First-principles data

According to r2SCAN+rVV10, the reaction OH* + BuCCH → C6H9* + H2O (BuCCH = 1-hexyne) on a-Al2O3 slab with 7.2 surface OH per nm² (1.11 nm² supercell) (remark: one patch of a glass that a learned potential made; the slab has a lower form) has a product-state length of the newly formed Al–C bond of 2.09 angstrom.